Simulation summary

[HSE06] Cd5 Hg3 S8 in No. 156, -3% biaxial (0001) strain at constant perpendicular cell length: computed band gap = 1.30 eV
[HSE06] rhombohedral barium titanate, biaxially strained by +1.6% in the (11-20) plane: computed band gap = 4.10 eV [observed: unstrained BaTiO3 (tetragonal, P4mm): band gap = 3.2 eV (approximate)]
[r2SCAN] Au1 F6 Lu1 in No. 148, cell parameters taken from YAuF6 (remark: doubtful: it relaxed to a cell whose proportions differ from the given one's by over 8%): computed band gap = 0.00 eV
[LDA] Sc2InGaN4 in R3m: computed band gap = 0.88 eV